DFT results

DFT-r2SCAN run on Y3Pd8Zn [R3m] finished: Y 4d projected DOS at the Fermi level (states/eV per Y atom) = 0.40, Pd 4d projected DOS at the Fermi level (states/eV per Pd atom) = 0.25, Zn 3d projected DOS at the Fermi level (states/eV per Zn atom) = 0.003
r²SCAN+rVV10 run on C20H25NO5 [P1] finished: elastic stiffness C11 = 20.0 GPa, elastic stiffness C12 = 8.3 GPa, elastic stiffness C13 = 8.8 GPa, elastic stiffness C22 = 20.4 GPa, elastic stiffness C23 = 8.9 GPa, elastic stiffness C33 = 21.0 GPa
DFT-r2SCAN run on Sc2Zr2Ag [I4/mmm] finished: absorptive part of the interband relative permittivity at 3 eV = 11, absorptive part of the interband relative permittivity at 5 eV = 6.4
DFT-HSE06 run on LaBN2 [R-3c, No. 167] finished: computed Eg^dir = 3.09 eV, computed band gap including spin-orbit coupling = 3.07 eV
DFT-r2SCAN run on Y4Ga2Te [I-42d, No. 122] finished: absorptive part of the interband relative permittivity at 3 eV = 11, absorptive part of the interband relative permittivity at 5 eV = 8.8
DFT-r2SCAN run on ScNiPtZn [F-43m] finished: ωp = 6.01 eV, root-mean-square Fermi velocity = 5.98 ×10⁵ m/s, product of resistivity and mean free path = 8.51 ×10⁻¹⁶ Ω m²
DFT-r2SCAN run on Er2Be2GeO7 [P-42_1m, No. 113] finished: mean Bader charge on erbium atoms = 2.25 e, mean Bader charge on beryllium atoms = 1.75 e, mean Bader charge on germanium atoms = 2.49 e, mean Bader charge on oxygen atoms = -1.50 e
r²SCAN+U+rVV10 run on V(C4O4)F·2H2O [P21/c] finished: first-order pressure coefficient of the electronic gap = 21.6 meV/GPa, computed band-gap deformation potential dE_g/d ln V = -0.50 eV, computed derivative of the smallest direct gap with respect to ln V = -0.69 eV, log-log slope of magnetic moment versus volume = 0.04, bulk modulus = 23.1 GPa
DFT-r2SCAN run on CuAu5Si [P4/mmm] finished: resistivity–mean free path product along the worst axis = 10.9 ×10⁻¹⁶ Ω m²
DFT-HSE06 run on PbAlRuO6 [P-31c] finished: computed electronic band gap = 1.9 eV
DFT-r2SCAN run on Zr2MoB6 [P6/mmm, No. 191] finished: absorptive part of the interband relative permittivity at 0.5 eV = 51, absorptive part of the interband relative permittivity at 0.75 eV = 35, absorptive part of the interband relative permittivity at 1 eV = 26, absorptive part of the interband relative permittivity at 1.25 eV = 20, absorptive part of the interband relative permittivity at 1.5 eV = 21, absorptive part of the interband relative permittivity at 2 eV = 14
DFT-r2SCAN run on Sc4Co3Pd [P4/mmm, No. 123] finished: ωp = 4.50 eV, root-mean-square Fermi velocity = 5.97 ×10⁵ m/s, product of resistivity and mean free path = 15.3 ×10⁻¹⁶ Ω m², lowest plasma frequency ωp = 4.49 eV, maximum Drude plasma frequency = 4.50 eV, product of resistivity and electron mean free path along the most favourable axis = 15.3 ×10⁻¹⁶ Ω m²